* ScAlN2 in R-3m, -0.8% biaxial strain in the (0001) plane: SevenNet-l3i5 (machine-learned potential) energy relative to the unstrained cell 1.908 meV/atom, mean in-plane stress, positive in tension -3.880 GPa
* LaPS4 in I-4: PBEsol volume 20.5 Å³ per atom